Crystal  System  Theory  Remark  ²⁹Si a_iso [MHz]  A_dip(²⁹Si) (A∥ = A_iso + 2A_dip) [MHz]
Si  nearest-neighbor Ge_Si–V_Si pair, charge -1, spin 3/2, about C3v symmetry, nucleus: Si with 4 Si at 2.36 to 2.37 Å, 3.94 Å from the atom with the most spin, mean of 3 alike  PBEsol on HSE06 geometries  the ground state is unsure; the isotropic part lacks core polarization  -7.35  -1.28